Calculated properties

| compound | system | method | remark | result |
|---|---|---|---|---|
| AlF adsorbed on Mo(111) | - | rev-vdW-DF2 | - | change in zero-point energy upon adsorption 0.04 eV; total net Bader charge summed over the adsorbate atoms 0.06 e; work function change upon adsorption at one adsorbate per 1.2 nm² 0.17 eV; upper end of the adsorbate's harmonic vibrational spectrum 535 cm-1 |
| IrO2 on Ir(111) | - | rev-vdW-DF2 | - | change in zero-point energy upon adsorption 0.04 eV; total net Bader charge summed over the adsorbate atoms -0.38 e; work function change upon adsorption at one adsorbate per 1.03 nm² 0.24 eV; upper end of the adsorbate's harmonic vibrational spectrum 911 cm-1 |
| dmbd adsorbed on Ru(10-11) | dmbd: 2,3-dimethylbutadiene | rev-vdW-DF2 | - | change in zero-point energy upon adsorption -0.05 eV; total net Bader charge summed over the adsorbate atoms -0.43 e; work function change upon adsorption at one adsorbate per 0.93 nm² -0.98 eV; upper end of the adsorbate's harmonic vibrational spectrum 3044 cm-1 |
| MoF4 on Si-terminated tetragonal MoSi2(112) | - | rev-vdW-DF2 | some starts fell apart, so it may be short-lived | change in zero-point energy upon adsorption 0.05 eV; total net Bader charge summed over the adsorbate atoms -1.24 e; work function change upon adsorption at one adsorbate per 1.24 nm² 0.39 eV; upper end of the adsorbate's harmonic vibrational spectrum 644 cm-1 |
| AlH2F on Rh(111) | - | rev-vdW-DF2 | a bond is so stretched that an adsorbate may be little more than its pieces | change in zero-point energy upon adsorption 0.03 eV; total net Bader charge summed over the adsorbate atoms 0.90 e; work function change upon adsorption at one adsorbate per 1.01 nm² 0.39 eV; upper end of the adsorbate's harmonic vibrational spectrum 1854 cm-1 |
| Al(N(CH3)2)F2 adsorbed on Al/Co-terminated CoAl(110) | - | rev-vdW-DF2 | - | change in zero-point energy upon adsorption 0.02 eV; total net Bader charge summed over the adsorbate atoms -0.35 e; work function change upon adsorption at one adsorbate per 0.91 nm² 0.03 eV; upper end of the adsorbate's harmonic vibrational spectrum 3007 cm-1 |